DFT results

Task: estimate the DFT-PBEsol result for the (001) surface of NbPdSi (Pnma) (11.1 Å film).
Answer: surface formation energy 2.51 J m-2

Task: estimate the PET-OMat-S (machine-learned potential) result for the double perovskite Ba2ZnMoO6(110) surface (slab thickness = 11.6 Å).
Answer: surface formation energy 0.67 J m-2

Task: estimate the DFT-PBE result for the ZrGeSi(010) surface (Fdd2) (slab thickness = 11.4 Å).
Answer: surface formation energy 1.56 J m-2

Task: estimate the DFT (LDA) result for the rocksalt barium oxide(001) surface (Fm-3m) (slab thickness = 11.2 Å) (remark: doubtful: it includes the strain energy of another functional's geometry).
Answer: surface formation energy 0.45 J m-2

Task: estimate the PBEsol+D3 result for the InGa2P3(11-20) surface (P3m1) (slab thickness = 5.9 Å) (remark: doubtful: it includes the strain energy of another functional's geometry).
Answer: surface formation energy 0.97 J m-2

Q: What does DFT (LDA) give for the (11-20) surface of VSiC2 (P3m1) (7.8 Å film) (remark: doubtful: it includes the strain energy of another functional's geometry)?
A: The surface formation energy is 2.52 J m-2.

Q: What does MACE-MPA-0+D3(BJ) (machine-learned potential) give for the zincblende zinc selenide(110) surface (slab thickness = 6.1 Å)?
A: The surface formation energy is 0.57 J m-2.
In the lab, it shows a surface energy of 0.6 J/m² ((110) face, fracture energy, fracture experiments).

Q: What does AM05 give for the CrFeTe2(010) surface (Imm2) (slab thickness = 11.4 Å) (remark: doubtful: it includes the strain energy of another functional's geometry)?
A: The surface formation energy is 0.82 J m-2.